Simulation summary

Calculations on HgCd$_2$S$_2$Te (Imm2) with PBEsol (remark: without LO-TO splitting) yield a top optical phonon of 262 cm⁻¹.
Calculations on Cd$_3$PbS$_4$ (Cm) ((100)-plane biaxial strain: +2%) with MACE-MPA-0 (machine-learned potential) (remark: without LO-TO splitting) yield a top optical phonon of 271 cm⁻¹.
With PET-MAD-S 1.6 (machine-learned potential), we obtain for CdSnS$_2$ (P$\bar{3}$m1) (remark: without LO-TO splitting) a top optical phonon of 239 cm⁻¹.
Calculations on AlZnLa (Imm2) ((001)-plane biaxial strain: +1%) with r2SCAN (remark: without LO-TO splitting) yield a top optical phonon of 259 cm⁻¹.
With PBEsol, we obtain for ordered HgSe$_{0.5}$Te$_{0.5}$ (P3m1) (ε = +2.25% along [1$\bar{1}$00], all other strain components zero) (remark: without LO-TO splitting) a top optical phonon of 161 cm⁻¹.
With SevenNet-0 (machine-learned potential), we obtain for CuRbCs$_4$O$_2$Te (P4/mmm) (shear strain of +2.25% between the [110] and [001] directions) (remark: without LO-TO splitting) a top optical phonon of 616 cm⁻¹.
Calculations on WSi (P4/nmm) with r2SCAN (remark: without LO-TO splitting) yield a top optical phonon of 389 cm⁻¹.
Calculations on Li3TaO4 (C2/m) (+1% biaxial strain in the (001) plane) with PBEsol (remark: without LO-TO splitting) yield a top optical phonon of 744 cm⁻¹.
With LDA, we obtain for TaF4 (I4/mmm) (remark: without LO-TO splitting) a top optical phonon of 624 cm⁻¹.
Calculations on Pb4CdSTe4 (R-3m) (at 8 GPa) with CHGNet 0.3.0 (machine-learned potential) (remark: without LO-TO splitting) yield a top optical phonon of 192 cm⁻¹.
Calculations on RuLaBa$_2$O$_6$ (P$\bar{1}$) with PBEsol (remark: not the ground state; without LO-TO splitting) yield a top optical phonon of 729 cm⁻¹.
Calculations on ScFeF$_6$ (R$\bar{3}$) with HSE06 (remark: doubtful; without LO-TO splitting) yield a top optical phonon of 659 cm⁻¹.